* beta-Si3N4 [P63/m], Rh on Si's site, charge +1, no free-carrier scattering, 1e20 defects/cm³, 300 K, relaxation-time approximation: r2SCAN + T-matrix and Boltzmann transport (remark: this method missed its lab check on dopants that give free carriers; the defect's scattering is probably a little low; may not be converged in the phonon mesh; this method makes the pure crystal's conductivity far too high) frequency below which phonons carry 50% of the heat 2.7 THz, MFP below which phonons contribute 50% of the lattice thermal conductivity 170 nm